First-principles data

H₃I₃Se₃Ti₂Zr (Cm, No. 8) | HSE06+D3 | average nearest-neighbor distance around Zr (CN = 3): 2.112 Å | average nearest-neighbor distance around Ti (CN = 3): 2.016 Å